DFT results

[one-shot HSE06 on r2SCAN+rVV10 orbitals and geometries] freestanding (011)-oriented ZrO2 thin film 8 cation layers thick, cut from the ferroelectric orthorhombic Pca2_1 phase, polar axis c, at -3% biaxial strain, with 1 × (OH⁻ added on the positive face and H⁺ added on the negative face) per 36 Å² cell (remark: not checked against measurements; it may have no barrier to the lower form; rough, as the bare film leaves this phase; only metastable): formation energy per pair of surface charges from the clean film and H2O (negative when energetically favoured) = -0.340 eV
[r2SCAN+rVV10] t-HfO2 (110) slab in vacuum (P42/nmc, 6 cation layers), indexed on a 3.6 × 3.6 × 5.2 Å cell, with 2 H2O taken up on each face per 26 Å² cell (remark: this method missed its lab check; it may have no barrier to the lower form; the bare film was held to its symmetry; only metastable): binding energy per adsorbed H2O relative to the pristine film (negative for favorable binding) = -2.055 eV
[one-shot HSE06 on r2SCAN+rVV10 orbitals and geometries] freestanding (111)-oriented Hf0.5Zr0.5O2 thin film 2 cation layers thick, cut from the ferroelectric orthorhombic Pca2_1 phase, polar axis c, Hf and Zr in alternate planes, with 4 H2O taken up on each face per 45 Å² cell (remark: the same calculation in r2SCAN+rVV10 missed its lab check; includes the effect of the field from its faces' net charge): binding energy per adsorbed H2O relative to the pristine film (negative for favorable binding) = -0.971 eV